Calculated properties

We ran r²SCAN+D3(BJ) on VI3 (No. 12) and found that its maximum local spin moment is 2.078 μB.
When CN (No. 58) (pressurized to 16 GPa) is calculated with HSE06 hybrid DFT, the longest N bond length in the first coordination shell is 1.449 angstrom and the dilatation ΔV/V is -3.978 %.
We ran DFT (PBEsol) on Cd2Mg4S5Se (No. 156) (+3% shear deformation between [11-20] and [0001]) and found that its electron band mass is 0.21 m_e.
We ran DFT (PBEsol) on ilmenite-type NiTiO3 (R-3-ordered, unlike-pair fraction 25%) and found that its calculated band gap is 0.77 eV.
When Mg3ZnPb2S4Se2 (P1) is calculated with AM05, the calculated band gap is 1.91 eV.
We ran vdW-DF3-opt1 on Sc2RhCu (No. 225) and found that its formation energy per atom is -0.68 eV/atom.
When BaLaP2O8 (No. 164) is calculated with r2SCAN meta-GGA, the formation energy per atom is -2.91 eV/atom.
When TaNb4Ru5 (No. 10) (pressurized to 7.5 GPa) is calculated with DFT-LDA, the density of states within about 0.2 eV of the Fermi energy is 0.671 states/eV per atom.